Calculated properties

1. bromellite (beryllium oxide), point defect La_Be, q = +1, defect density 1×10²⁰ cm⁻³, without phonon-carrier scattering, orientational average: PBEsol (partly with r²SCAN force constants) + T-matrix and Boltzmann transport (remark: the same calculation in r2SCAN missed its lab check on dopants that give free carriers; the defect's scattering is probably a little low) kL (T = 300 K, boundary scattering length 20 nm) 39.4 W/m-K, kL (T = 300 K, boundary scattering length 100 nm) 75.8 W/m-K, kL (T = 300 K, boundary scattering length 1000 nm) 103 W/m-K
2. metal-ferroelectric-metal stack of (111)-oriented Pca2_1 Hf0.5Zr0.5O2 and Pt(111) electrodes at zero bias, 6 cation planes thick, ordered alloy, fcc Pt strained to fit the film, abrupt single-domain model, polarization counted from cubic fluorite, with 1/2 N added for each outermost cation at its top interface, polarized away from the top interface, planes counted from the interface that the polarization points away from: r²SCAN+rVV10 (remark: not checked against measurements; an electrode reconstructed) out-of-plane component of the cation–anion relative polar displacement for cation layer 1 0.14 Å, out-of-plane component of the cation–anion relative polar displacement for cation layer 2 0.14 Å, out-of-plane component of the cation–anion relative polar displacement for cation layer 3 0.15 Å, out-of-plane component of the cation–anion relative polar displacement for cation layer 4 0.15 Å, out-of-plane component of the cation–anion relative polar displacement for cation layer 5 0.14 Å, out-of-plane component of the cation–anion relative polar displacement for cation layer 6 0.20 Å
3. F/a-HfO2 at 6.7 F atoms nm⁻², surface Hf atom (bonded to 5 O and F, and to Br of the adsorbate; 3.2 Å below the adsorbate-free surface's top heavy atom) beside reacted HBr (split into Br (on Hf) and H (on O)), adsorbate coverage of 0.84 per nm²: PBEsol ΔSCF on r²SCAN+rVV10 geometries (remark: its lab check passed, but had no case like this; one small patch, and a learned potential made the glass; the surface is metastable, as it has a lower form; its calibration, in a metal, may not carry over; other products may be lower; less sure for a transition metal in a compound) Hf 4f7/2 core ionization energy (relative to the vacuum level of the surface with no adsorbate, calibrated using one experimental peak) 22.00 eV
4. β-gallium oxide in C2/m, no. 12, point defect Ca_Ga, Wyckoff position 4i, 6-fold coordinated by O, average bond length 2.00 Å: r²SCAN with HSE06 band edges (remark: this method missed its lab check) max. stable charge state q 1 e
5. monoclinic (P21/c) ZrO2 with Sn on 6.25% of the cation sites, clamped to the polar phase's (111) plane at +2% biaxial strain, in its own lowest orientation, one quasi-random Zr30Sn2O64 cell: r²SCAN+rVV10 volume per cation 33.93 Å3, average in-plane stress (positive = tensile, negative = compressive) -1.7 GPa
6. clean Ni(111), ordered monolayer of the thiol C6HF5S (R-SH → RS* + ½ H2, R = pentafluorophenyl), 3.85 × 10¹⁴ molecules/cm², 2 per cell: rev-vdW-DF2 (remark: this kind of calculation missed its lab check) film thickness from the topmost atom of the uncoated substrate to the topmost atom of the monolayer, ignoring hydrogen 7.3 Å
7. gas-phase reaction of RuCl4 with N2H4 giving the oxidative-addition product Ru(NH2)2Cl4: ωB97X-D3(BJ) (remark: spin-contaminated; a species has a lower, rearranged form; the path may end in a higher isomer of the product) N···N separation in the product (cleaved bond) 3.88 Å, Mayer BO of the ruptured N-N bond at the product geometry 0.07, length of the shorter newly formed Ru–N bond in the product 1.84 Å, Mayer bond order between Ru and N for the shorter new bond in the product 1.26, length of the longer newly formed Ru–N bond in the product 2.06 Å, MBO of the longer newly formed Ru–N bond in the product 0.56
8. Pca2₁ ZrO2 with 12.5% Ti on the cation sites, (111)-oriented film at -2% epitaxial strain, biaxial, one Zr28Ti4O64 special quasirandom structure, uniform switching through the t-phase: r²SCAN+rVV10 (remark: this method missed its lab check; the tetragonal structure is distorted; real films switch at far lower fields) forward intrinsic coercive field (maximum-slope estimate from the switching path) 11.0 MV/cm, backward intrinsic coercive field (maximum-slope estimate from the switching path) 9.5 MV/cm
9. clean Co(0001), ordered monolayer of the amine C10H6F17N (R-NH2 → RNH2*, R = 1H,1H,2H,2H-perfluorodecyl), 3.17 × 10¹⁴ molecules/cm², 1 per cell: r²SCAN+rVV10 on rev-vdW-DF2 geometries (remark: not checked against measurements; uncertain by about 0.2 μB) change in the ferromagnetic slab's spin magnetic moment on monolayer formation 0.0 μB per molecule
10. amorphous In-Zn mixed oxide with a molar In-to-Zn ratio of 2:1, O atom (bonded to 2 In and 1 Zn; 2.86 Å from the defect) at an O vacancy (charge 0; the missing O was bonded to 3 In and 1 Zn; nearest metals In at 1.6 Å, Zn at 1.8 Å, In at 2.0 Å, In at 2.9 Å and In at 3.7 Å): LAK on r²SCAN geometries (remark: such values missed their lab check; a learned potential made the glass; includes a lasting rearrangement of the glass) ¹⁷O quadrupolar coupling constant C_Q 3.45 MHz
11. AlSb in F-43m, C on Sb's site at the intrinsic stacking fault on (111), charge -1: r²SCAN (VASP) (remark: not checked against measurements; uncertain by about 0.005 eV from the potential step across the fault) dopant segregation energy at the site closest to the fault plane, taken from the side of the polar fault with the lower dopant energy, negative values meaning segregation is favored 0.057 eV, dopant segregation energy at the most favorable site near the fault, taken from the side of the polar fault with the lower dopant energy, negative values meaning segregation is favored 0.020 eV
12. free-standing Hf0.5Zr0.5O2 slab (parent phase: monoclinic P21/c, orientation: (-111), cation layers: 6), Hf and Zr in alternate planes, 2×1 cell, bare, doped with 2 Y for Hf and 1 O vacancy per 88 Å² cell, dopants in the outermost cation layer: r²SCAN on r²SCAN+rVV10 geometries (remark: not checked against measurements) dopant formation energy with bixbyite Y2O3 as source and monoclinic HfO2 as sink -0.383 eV per Y, change in vacuum-level discontinuity on dopant incorporation (surface near the dopants minus remote surface) -0.53 eV
13. gas-phase formation of WH2(O)2 and BH2Cl from WH(O)2Cl and BH3 via ligand exchange: PBE0-D3(BJ)//ωB97X-D3(BJ) (remark: not checked against measurements) enthalpy of reaction at 298 K 51.5 kJ/mol
14. germanium, C_Ge–As_Ge center, total spin moment of 1 μB in the 0 charge state and 0 μB in the -1 charge state: HISS (remark: the pair isn't bound at some charges; such values missed their lab check) energy released on relaxing charge state 0 from the equilibrium geometry of charge state -1 to its own 0.16 eV, mean number of phonons emitted (Huang–Rhys factor) on relaxing in charge state 0 from the charge -1 geometry 6.8, ħΩ (charge 0, 0/-1 configuration coordinate) 24 meV, energy released on relaxing charge state -1 from the equilibrium geometry of charge state 0 to its own 0.15 eV, mean number of phonons emitted (Huang–Rhys factor) on relaxing in charge state -1 from the charge 0 geometry 6.3, ħΩ (charge -1, 0/-1 configuration coordinate) 25 meV
15. amorphous oxide with a metal composition of In:Ga:Zn = 1:4:1, O atom (neighbours Ga at 1.89 Å (which has 4 O), Ga at 1.94 Å (4 O), Ga at 2.00 Å (6 O), Zn at 2.26 Å (5 O)), no defects, quench #8, broadening = 1 eV, energy calibrated to expt. ZnO peak: r²SCAN with half a core hole (remark: such values missed their lab check; a learned potential made the glass) oxygen K-edge XAS onset (0.25 Mb cross-section threshold) 532.98 eV, absorption-weighted mean photon energy ⟨E⟩ at the O K edge from 528 to 548 eV 539.31 eV, O K-edge XANES peak energy (peak 1 of 3) 534.7 eV, absorption peak position E_peak at the O K edge (peak 2 of 3) 539.6 eV, O K-edge absorption peak energy (3rd of 3 peaks) 545.2 eV
16. Mg-doped Σ3 (111)[1-10] symmetric tilt grain boundary of fcc Ir, most favorable segregation site, 1 solute per 0.77 nm²: r2SCAN nearest Ir neighbor distance of the Mg solute 2.73 Å, QTAIM charge of the Mg solute 1.64 e, V_Voronoi of the Mg solute 14.4 Å3
17. titanium disilicide in Cmcm, no. 63, zirconium diffusion via vacancies, substituting for Ti, with an Ti vacancy partner, cell setting a < c < b: PBEsol on r²SCAN geometries (remark: the same calculation in r2SCAN missed its lab check; an upper bound) activation energy of diffusion at a fixed vacancy concentration 5.66 eV
18. polar dissociation of an isolated TaCl3Br2 molecule to TaCl3Br⁺ and Br⁻ by electron impact: CCSD(T)//ωB97X-D3(BJ) (remark: not checked against measurements) thermodynamic threshold energy at 0 K 6.70 eV
19. a single Ge adatom on bare AlN(10-10): PBEsol (remark: the same calculation in r2SCAN+rVV10 missed its lab check on barriers; assumes that the spin changes freely along the path) hopping diffusion barrier E_hop along the lowest-barrier direction 0.308 eV, hopping diffusion barrier E_hop along the next-easiest direction after the easiest 1.759 eV
20. amorphous In-Zn oxide (In:Zn = 1:5), Zn atom (bonded to 4 O; 3.52 Å from the defect) at an O vacancy holding two H (charge +2; as one H on metal and a hydroxyl; the missing O was bonded to 4 Zn; nearest metals Zn at 1.9 Å, Zn at 2.0 Å, Zn at 2.2 Å, Zn at 2.4 Å and Zn at 2.7 Å): LAK on r²SCAN geometries (remark: such values missed their lab check; a learned potential made the glass) C_Q(⁶⁷Zn) 18.2 MHz
21. EtSH adsorbed on TiN(111), with a full layer of F in the places of the next N, molecularly adsorbed at 1.08 per nm²: r²SCAN+rVV10 (remark: an idealized termination) surface preparation energy (distortion to the adsorption geometry) 0.01 eV, deformation energy of the adsorbate 0.00 eV, interaction energy (E_int) of the distorted fragments, adsorbate and surface -0.31 eV, nonlocal dispersion contribution to the adsorption energy -0.24 eV
22. decomposition of adsorbed Hf(NH3)Br2 to adsorbed HfBr2 and adsorbed NH3 on Hf/N-terminated HfN(100): r²SCAN+rVV10//rev-vdW-DF2 (remark: this method puts whole depositions too far uphill) reaction energy E_rxn, non-interacting separate adsorbates -0.06 eV
23. indium phosphide, O_P–Mg_In center, charge 0, atom: O with 1 Mg at 2.09 Å and 3 In at 2.33 Å, part of the defect: HSE06 ΔSCF on r²SCAN geometries (remark: such values missed their lab check; one k-point can split like atoms by about 0.3 eV) O 1s binding energy minus that of oxygen substituting for phosphorus in charge state +1 -0.20 eV
24. ordered AlSb0.5As0.5 in P-4m2, no. 115, point defect Cl_Sb, atomically ordered alloy, each species in equilibrium with its pure elemental phase: HSE06 (remark: not checked against measurements) formation energy ΔEf with the Fermi level at the center of the bandgap 0.27 eV, favoured charge state with the Fermi energy at the middle of the band gap 0.00 e, formation energy E_f of the defect with charge +2 for a Fermi level at the top of the valence band -0.94 eV, formation energy E_f of the defect with charge 0 for a Fermi level at the top of the valence band 0.27 eV